Task: estimate the PBEsol result for Al1 Cu1 Ti2 (P4mm).
Answer: elastic constant C<sub>33</sub> 181.8 GPa, elastic constant C<sub>44</sub> 102.8 GPa, isotropically averaged Drude plasma energy 3.521 eV, basal-plane Drude plasma energy ħω_p 3.753 eV, ħω_p,c 3.003 eV and ρ × λ (directional average) 11.90 10⁻¹⁶ Ω m²

Q: What does r²SCAN give for Al2 Ta1 Ti1 (P4/mmm) (SL with (m, n) = (1, 1))?
A: The elastic constant C<sub>33</sub> is 219.0 GPa, the elastic constant C<sub>44</sub> is 127.1 GPa, the isotropically averaged Drude plasma energy is 5.252 eV, the basal-plane Drude plasma energy ħω_p is 5.290 eV, the ħω_p,c is 5.175 eV and the ρ × λ (directional average) is 10.40 10⁻¹⁶ Ω m².

Q: What does PBEsol give for Al4 P3 Sb1 (R3m)?
A: The elastic constant C<sub>33</sub> is 148.5 GPa, the elastic constant C<sub>44</sub> is 33.42 GPa, the Poisson's ratio (Hill) is 0.285, the Vickers hardness (empirical model) is 5.637 GPa, the isotropic aggregate V<sub>P</sub> is 6.447 km s⁻¹ and the aggregate shear-wave velocity V<sub>S</sub> is 3.537 km s⁻¹.

Task: estimate the PBEsol result for C2 Hf2 N1 Ta1 (P-3m1).
Answer: elastic constant C<sub>33</sub> 520.6 GPa, elastic constant C<sub>44</sub> 233.5 GPa, Poisson's ratio (Hill) 0.218, isotropic aggregate V<sub>P</sub> 6.383 km s⁻¹, aggregate shear-wave velocity V<sub>S</sub> 3.835 km s⁻¹ and Debye characteristic temperature from elastic data 559.7 K

Task: estimate the PBEsol result for Fe2 Si2 Zr1 (I4/mmm).
Answer: elastic constant C<sub>33</sub> 292.3 GPa, elastic constant C<sub>44</sub> 107.2 GPa, Poisson's ratio (Hill) 0.295, isotropic aggregate V<sub>P</sub> 7.108 km s⁻¹, aggregate shear-wave velocity V<sub>S</sub> 3.832 km s⁻¹ and Debye characteristic temperature from elastic data 535.9 K

Q: What does PBEsol give for GeSi3 (P3m1)?
A: The elastic constant C<sub>33</sub> is 201.1 GPa, the elastic constant C<sub>44</sub> is 46.20 GPa, the Poisson's ratio (Hill) is 0.226, the Vickers hardness (empirical model) is 8.854 GPa, the isotropic aggregate V<sub>P</sub> is 7.242 km s⁻¹ and the aggregate shear-wave velocity V<sub>S</sub> is 4.308 km s⁻¹.

Task: estimate the LDA result for wurtzite cadmium(II) telluride (P6<sub>3</sub>mc).
Answer: elastic constant C<sub>33</sub> 78.48 GPa, elastic constant C<sub>44</sub> 12.26 GPa, Poisson's ratio (Hill) 0.357, isotropic aggregate V<sub>P</sub> 3.313 km s⁻¹, aggregate shear-wave velocity V<sub>S</sub> 1.563 km s⁻¹ and Debye characteristic temperature from elastic data 163.0 K
In the lab, CdTe (phase not stated) shows a Debye temperature of 158 K (low-temperature limit). In the lab, CdTe (zincblende, F-43m) shows a Poisson's ratio of 0.41, a longitudinal speed of sound of 3.35 km/s and a transverse speed of sound of 1.7 km/s (300 K).

Task: estimate the PBEsol result for rutile-type iridium dioxide (at 3 gigapascals).
Answer: elastic constant C<sub>33</sub> 690.6 GPa, elastic constant C<sub>44</sub> 110.1 GPa and Poisson's ratio (Hill) 0.355

Task: estimate the PBEsol result for K1 P2 Rh2 (I4/mmm).
Answer: elastic constant C<sub>33</sub> 56.72 GPa, elastic constant C<sub>44</sub> 19.84 GPa, Poisson's ratio (Hill) 0.239, isotropic aggregate V<sub>P</sub> 4.603 km s⁻¹, aggregate shear-wave velocity V<sub>S</sub> 2.695 km s⁻¹ and Debye characteristic temperature from elastic data 330.9 K

Q: What does PBEsol give for C1 N2 Ta2 V1 (P3m1)?
A: The elastic constant C<sub>33</sub> is 836.4 GPa, the elastic constant C<sub>44</sub> is 189.3 GPa, the isotropically averaged Drude plasma energy is 3.687 eV, the basal-plane Drude plasma energy ħω_p is 4.433 eV, the ħω_p,c is 1.215 eV and the ρ × λ (directional average) is 12.84 10⁻¹⁶ Ω m².

Task: estimate the LDA result for Al2 N3 Sc1 (I-4m2).
Answer: elastic constant C<sub>33</sub> 257.2 GPa, elastic constant C<sub>44</sub> 79.65 GPa, Poisson's ratio (Hill) 0.330, isotropic aggregate V<sub>P</sub> 9.082 km s⁻¹, aggregate shear-wave velocity V<sub>S</sub> 4.573 km s⁻¹ and Debye characteristic temperature from elastic data 679.9 K

Task: estimate the PBEsol result for D022 niobium trialuminide.
Answer: elastic constant C<sub>33</sub> 284.8 GPa, elastic constant C<sub>44</sub> 110.2 GPa, Poisson's ratio (Hill) 0.176, isotropic aggregate V<sub>P</sub> 7.814 km s⁻¹, aggregate shear-wave velocity V<sub>S</sub> 4.901 km s⁻¹ and Debye characteristic temperature from elastic data 642.3 K

Q: What does PBEsol give for TaReMoP3 (P-6)?
A: The elastic constant C<sub>33</sub> is 496.8 GPa, the elastic constant C<sub>44</sub> is 186.8 GPa, the isotropically averaged Drude plasma energy is 2.963 eV, the basal-plane Drude plasma energy ħω_p is 2.531 eV, the ħω_p,c is 3.677 eV and the ρ × λ (directional average) is 25.64 10⁻¹⁶ Ω m².

Task: estimate the PBEsol result for Li2CuP (P63/mmc).
Answer: elastic constant C<sub>33</sub> 98.95 GPa, elastic constant C<sub>44</sub> 33.91 GPa, Poisson's ratio (Hill) 0.201, isotropic aggregate V<sub>P</sub> 6.196 km s⁻¹, aggregate shear-wave velocity V<sub>S</sub> 3.789 km s⁻¹ and Debye characteristic temperature from elastic data 527.9 K

Q: What does PBE+D3(BJ) give for 1T-SnSSe (+1% (0001) biaxial strain)?
A: The elastic constant C<sub>33</sub> is 30.42 GPa, the elastic constant C<sub>44</sub> is 11.88 GPa, the E<sub>strained</sub> − E<sub>unstrained</sub> is 1.737 meV per atom, the mean in-plane stress (negative in compression) is 1.231 GPa and the Poisson's ratio (Hill) is 0.245.

Q: What does rev-vdW-DF2 give for boron nitride (P-6m2) (+3% (0001) biaxial strain)?
A: The elastic constant C<sub>33</sub> is 33.66 GPa, the elastic constant C<sub>44</sub> is 20.20 GPa, the E<sub>strained</sub> − E<sub>unstrained</sub> is 49.58 meV per atom, the mean in-plane stress (negative in compression) is 27.98 GPa and the Poisson's ratio (Hill) is 0.140.
Experiment gives unstrained BN (cubic, F-43m) a Poisson's ratio of 0.15.